Calculated properties

- LiNiAlBr₆ in P1̄: DFT (r2SCAN) density 3.58 g/cm³, energy above competing phases 53 meV/atom, cohesive energy 3.13 eV/atom
- Co₆AlGe in P4/mmm: DFT (r2SCAN) root-mean-square Fermi velocity 6.32 10⁵ m/s, plasma frequency along a 6.01 eV, plasma frequency along b 6.01 eV, plasma frequency along c 5.65 eV